Calculated properties

[LDA (VWN)] cubic calcium stannate (remark: doubtful): directional harmonic mean hole mass ⟨1/mh*⟩⁻¹ = 1.010 m_0
[PBEsol] GaAl2N3 (P6_3mc): directional harmonic mean hole mass ⟨1/mh*⟩⁻¹ = 0.800 m_0
[LDA] KLiTa2O6 (C2), +2% biaxial strain in the (010) plane, other dimensions held (remark: doubtful): directional harmonic mean hole mass ⟨1/mh*⟩⁻¹ = 1.671 m_0
[PBEsol] Ba2ZrTiO6 (Amm2), (001) in-plane biaxial strain of +3%, no out-of-plane cell relaxation: directional harmonic mean hole mass ⟨1/mh*⟩⁻¹ = 1.287 m_0, strain energy = 25.19 meV atom⁻¹, mean in-plane normal stress in the tension-positive convention = 9.265 GPa
[MS2] Sc2GaAlO6 (Cm) (remark: doubtful): directional harmonic mean hole mass ⟨1/mh*⟩⁻¹ = 1.731 m_0
[r2SCAN] Cd3ZnTe4 (Cm): directional harmonic mean hole mass ⟨1/mh*⟩⁻¹ = 0.258 m_0
[LDA] LiSbZr2O6 (C2/m) (remark: doubtful): directional harmonic mean hole mass ⟨1/mh*⟩⁻¹ = 2.609 m_0
[revTPSS] strontium magnesium tungstate (Fm-3m) (remark: doubtful): directional harmonic mean hole mass ⟨1/mh*⟩⁻¹ = 1.333 m_0